DFT results

MgSiS$_{3}$ in C2/c / DFT-PBEsol / harmonic mean of the directional hole effective masses 1.075 m₀
ZrTiPd$_{2}$Si$_{2}$ in R3m, +2.4% (11$\bar{2}$0) biaxial strain / DFT-r2SCAN / harmonic mean of the directional hole effective masses 0.668 m₀ / median of the energy distribution of optical transitions 2.737 eV / strain energy 15.64 meV atom⁻¹ / average in-plane stress (tensile positive) 5.767 GPa
COTe in R3m, P = 1 GPa / DFT-r2SCAN / harmonic mean of the directional hole effective masses 1.420 m₀
Ag$_{2}$SnSSe$_{2}$ in Cmc2$_{1}$ / DFT-r2SCAN (remark: doubtful: the gap is so narrow that the bands may be inverted) / harmonic mean of the directional hole effective masses 1.190 m₀